First-principles data

Crystal & Symmetry & Case & Functional & Remark & ⁹¹Zr dipolar hyperfine term T (A∥ = a_iso + 2T) [MHz] \\
\hline
wurtzite aluminum nitride & P6_3mc, #186 & Zr_Al–C_N center, charge -1, spin 1/2, about Cs symmetry, nucleus: Zr with 4 N at 2.09 to 2.78 Å and 1 C at 2.14 Å, part of the defect and with the most spin & PBEsol on HSE06 geometries & hardly checked against measurements for such a metal; the orbital term is left out, and may be large; the isotropic part lacks core polarization & -10.8 \\
monoclinic zirconia & P2_1/c, #14 & Y_Zr–Si_Zr center, charge 0, spin 1/2, about C1 symmetry, nucleus: Zr with 7 O at 2.05 to 2.27 Å, 2.27 Å from the atom with the most spin & HSE06 & a lower, rearranged state exists; the isotropic part lacks core polarization & 0.43 \\
HZO & Pc, #7 & Si_Hf–Sc_Hf center, polar orthorhombic phase, Hf and Zr in alternate (001) planes, charge 0, spin 1/2, about C1 symmetry, nucleus: Zr with 7 O at 2.01 to 2.50 Å, 2.5 Å from the atom with the most spin & HSE06 & a lower, rearranged state exists; the isotropic part lacks core polarization & -0.35 \\
ZrSiO4 & I41/amd & F on O's site next to P on Si's site, charge +1, spin 1/2, about Cs symmetry, nucleus: Zr with 7 O at 2.11 to 2.27 Å and 1 F at 2.23 Å, 3.53 Å from the atom with the most spin & r2SCAN on HSE06 geometries & this charge is never the stable one; the isotropic part lacks core polarization; in a test radical the isotropic part was over 25% off the all-electron value & -1.92 \\